First-principles data

Li2NiN (P6/mmm)
functional: DFT (r2SCAN)
largest atomic moment: 0.53 μB
magnetisation: 0.00 T
size of the spin polarisation at Fermi level: 0.0 %
lead of parallel spins over the best other order: -33.8 meV per magnetic atom